| formula | space group | functional | result |
|---|---|---|---|
| Cs3TaS4 | Pnma | r2SCAN+rVV10 | C44 5.7 GPa; C55 7.4 GPa; C66 5.8 GPa |
| AuSnAs | C2 | HSE06 hybrid DFT | calculated minimum direct band gap 0.84 eV; calculated SOC-corrected band gap 0.15 eV; calculated Eg^dir (with SOC) 0.73 eV |